Task: estimate the r2SCAN meta-GGA result for Rh5B2 (space group C2/c) (remark: +0.24 eV and −0.68 eV on other faces).
Answer: r²SCAN adsorption energy of O -0.68 eV

Task: estimate the r2SCAN meta-GGA result for the (010) face of orthorhombic N5 Y1 Zr4 (space group Immm) (slab: large).
Answer: r²SCAN adsorption energy of O -1.299 eV